First-principles data

HSE06+D3(BJ) predicts that ClErS [#59] has a computed band gap of 3.38 eV.
HSE06 gives a CdClO2Sb(110) slab [#11] (13.2 Å thick) an electron affinity of 3.41 eV.
HSE06 gives CrB-type ScSi a density of states within about 0.4 eV of the Fermi level of 0.397 states/eV per atom.
r²SCAN+D3(BJ) predicts that a sheet of TaMo2S6 [Cm] (2 layers) has a density of states within about 0.2 eV of the Fermi level of 0.287 states/eV per atom.
PBEsol gives Ag2Al2Ba [#129] a formation energy of -0.23 eV per atom.
revTPSS predicts that the point defect In(Pt) (next to 6 Se) in PtSeTe [#12] (8.33% In doping) has a density of states within about 0.4 eV of the Fermi level of 0.304 states/eV per atom.
HSE06 predicts that the neutral point defect V(Ti) in SnTaTi2 [#131] (32 atoms per supercell) has a density of states within about 0.4 eV of the Fermi level of 0.967 states/eV per atom.
r2SCAN gives the neutral point defect As(P) (site 4 of 7) in ordered GaP0.875As0.125 [#1] (32 atoms per supercell) a mean outward shift of the defect site's first shell of neighbours of 0.060 Å and a largest shift of a host atom of 0.066 Å.
PBEsol predicts that a F6Li2Pt(100) slab [#136] (4.6 Å thick) has a surface energy of 1.01 J/m².
HSE06 predicts that a BaLa2O6Sn(001) slab [#14] (17.4 Å thick) has a mean distance to the nearest neighbour of 2.176 Å, a distance between the film's outermost nuclei of 17.07 Å and a shortest distance between two atoms of 2.013 Å.
r2SCAN gives Ag2Au [#71] a lattice constant a of 2.899 Å, a lattice constant b of 4.119 Å, a lattice constant c of 8.711 Å, a density of 13.18 g/cm³, a mean distance to the nearest neighbour of 2.899 Å and a shortest distance between two atoms of 2.899 Å.
HSE06 gives the (110) surface of BaSrIn [F-43m] (14.4 Å film) (remark: doubtful: it includes the strain energy of another functional's geometry) a surface energy of 0.41 J/m².
HSE06 predicts that the neutral point defect V(S) in a sheet of FGaS (48 atoms per supercell) (remark: doubtful) has an electron affinity of 4.10 eV.
r2SCAN predicts that In substituting for Cu in 2H-YCuO2 [P63/mmc] (1 in 8) has a substitution energy of 0.57 eV.
GAM predicts that ordered Nb2Co2GaSb0.5As0.5 [#82] (remark: doubtful: it includes the strain energy of another functional's geometry) has an energy of mixing from Nb2Co2GaSb and Nb2Co2GaAs in the I-42d structure of 7.849 meV/atom.
SevenNet-0 (machine-learned potential) gives an AlPd6Sn2(10-10) slab [#189] (6.1 Å thick) a surface energy of 1.05 J/m².